orthorhombic MoUO5 (Pcca); r2SCAN+U; root-mean-square displacement of uranium atoms along a at 298 K 0.062 Å; square root of the b-axis mean-square displacement of U at 298 K 0.051 Å; rms displacement of U along c at 298 K 0.059 Å; root-mean-square displacement of molybdenum atoms along a at 298 K 0.055 Å; square root of the b-axis mean-square displacement of Mo at 298 K 0.073 Å; rms displacement of Mo along c at 298 K 0.055 Å
Y2In (P63/mmc); r²SCAN; rms displacement of Y along c at 298 K 0.105 Å; rms displacement of Y perpendicular to c at 298 K 0.107 Å; rms displacement of In along c at 298 K 0.105 Å; rms displacement of In perpendicular to c at 298 K 0.099 Å
hexagonal CrBa3N3 (P63/m); r²SCAN; rms displacement of Ba along c at 298 K 0.098 Å; rms displacement of Ba perpendicular to c at 298 K 0.110 Å; rms displacement of Cr along c at 298 K 0.086 Å; rms displacement of Cr perpendicular to c at 298 K 0.098 Å; rms displacement of N along c at 298 K 0.116 Å; rms displacement of N perpendicular to c at 298 K 0.115 Å
monoclinic MgCl2·2H2O (C2/m); r2SCAN+rVV10; root-mean-square displacement of hydrogen atoms along a at 298 K 0.233 Å; square root of the b-axis mean-square displacement of H at 298 K 0.175 Å; rms displacement of H along c at 298 K 0.231 Å; root-mean-square displacement of chlorine atoms along a at 298 K 0.129 Å; square root of the b-axis mean-square displacement of Cl at 298 K 0.151 Å; rms displacement of Cl along c at 298 K 0.125 Å
BaCo2Sn2O7 (C2/m); r2SCAN+U; root-mean-square displacement of tin atoms along a at 298 K 0.057 Å; square root of the b-axis mean-square displacement of Sn at 298 K 0.057 Å; rms displacement of Sn along c at 298 K 0.052 Å; root-mean-square displacement of oxygen atoms along a at 298 K 0.084 Å; square root of the b-axis mean-square displacement of O at 298 K 0.083 Å; rms displacement of O along c at 298 K 0.085 Å
monoclinic AlAgGe2O6 (C2/c); r²SCAN; root-mean-square displacement of silver atoms along a at 298 K 0.194 Å; square root of the b-axis mean-square displacement of Ag at 298 K 0.153 Å; rms displacement of Ag along c at 298 K 0.122 Å; root-mean-square displacement of aluminum atoms along a at 298 K 0.085 Å; square root of the b-axis mean-square displacement of Al at 298 K 0.093 Å; rms displacement of Al along c at 298 K 0.099 Å
tetragonal ZnMg2N2 (I4/mmm); r²SCAN; rms displacement of Mg along c at 298 K 0.070 Å; rms displacement of Mg perpendicular to c at 298 K 0.076 Å; rms displacement of Zn along c at 298 K 0.061 Å; rms displacement of Zn perpendicular to c at 298 K 0.091 Å; rms displacement of N along c at 298 K 0.068 Å; rms displacement of N perpendicular to c at 298 K 0.078 Å
orthorhombic HfScAgS4 (Imma); r²SCAN; root-mean-square displacement of silver atoms along a at 298 K 0.118 Å; square root of the b-axis mean-square displacement of Ag at 298 K 0.128 Å; rms displacement of Ag along c at 298 K 0.120 Å; root-mean-square displacement of scandium atoms along a at 298 K 0.104 Å; square root of the b-axis mean-square displacement of Sc at 298 K 0.097 Å; rms displacement of Sc along c at 298 K 0.099 Å
monoclinic bismuth ferrite (C2/c); r2SCAN+U; root-mean-square displacement of oxygen atoms along a at 298 K 0.098 Å; square root of the b-axis mean-square displacement of O at 298 K 0.095 Å; rms displacement of O along c at 298 K 0.093 Å
tetragonal strontium hydride iodide (P4/nmm); r2SCAN+rVV10; rms displacement of Sr along c at 298 K 0.154 Å; rms displacement of Sr perpendicular to c at 298 K 0.100 Å; rms displacement of H along c at 298 K 0.180 Å; rms displacement of H perpendicular to c at 298 K 0.162 Å; rms displacement of I along c at 298 K 0.143 Å; rms displacement of I perpendicular to c at 298 K 0.117 Å
monoclinic GaAgTeSe (Cc); r2SCAN+rVV10; root-mean-square displacement of silver atoms along a at 298 K 0.178 Å; square root of the b-axis mean-square displacement of Ag at 298 K 0.183 Å; rms displacement of Ag along c at 298 K 0.179 Å; root-mean-square displacement of gallium atoms along a at 298 K 0.124 Å; square root of the b-axis mean-square displacement of Ga at 298 K 0.125 Å; rms displacement of Ga along c at 298 K 0.122 Å
triclinic C2H6MnO6P2 (P-1); r2SCAN+rVV10; root-mean-square displacement of oxygen atoms along a at 298 K 0.111 Å; square root of the b-axis mean-square displacement of O at 298 K 0.109 Å; rms displacement of O along c at 298 K 0.129 Å
Ho-211 (CuHo2BaO5); r²SCAN; root-mean-square displacement of copper atoms along a at 298 K 0.067 Å; square root of the b-axis mean-square displacement of Cu at 298 K 0.063 Å; rms displacement of Cu along c at 298 K 0.070 Å; root-mean-square displacement of oxygen atoms along a at 298 K 0.079 Å; square root of the b-axis mean-square displacement of O at 298 K 0.079 Å; rms displacement of O along c at 298 K 0.083 Å
HgIn (R-3m); r²SCAN; rms displacement of Hg along c at 298 K 0.180 Å; rms displacement of Hg perpendicular to c at 298 K 0.222 Å; rms displacement of In along c at 298 K 0.183 Å; rms displacement of In perpendicular to c at 298 K 0.232 Å
rhombohedral InSbTe3 (R3m); r2SCAN+rVV10; rms displacement of In along c at 298 K 0.164 Å; rms displacement of In perpendicular to c at 298 K 0.130 Å; rms displacement of Sb along c at 298 K 0.135 Å; rms displacement of Sb perpendicular to c at 298 K 0.113 Å; rms displacement of Te along c at 298 K 0.125 Å; rms displacement of Te perpendicular to c at 298 K 0.116 Å
chalcopyrite magnesium germanium arsenide; r²SCAN; rms displacement of Mg along c at 298 K 0.126 Å; rms displacement of Mg perpendicular to c at 298 K 0.114 Å; rms displacement of Ge along c at 298 K 0.093 Å; rms displacement of Ge perpendicular to c at 298 K 0.097 Å; rms displacement of As along c at 298 K 0.105 Å; rms displacement of As perpendicular to c at 298 K 0.097 Å